[r2SCAN+rVV10] Rb₂LuInBr₆ [P1]: formation energy = -1.78 eV/atom
[DFT-r2SCAN] RbBiP2O7 [Cm]: volume = 16.3 Å³/atom
[DFT-PBE] cerium monosulfide (CeS) [Fm3̄m]: formation energy = -2.06 eV/atom [experiment: formation enthalpy = -456.5 kJ/mol (cubic, 298 K)]
[r2SCAN+rVV10] Cs7Ag2Cl10 [I-4m2]: formation energy = -1.84 eV/atom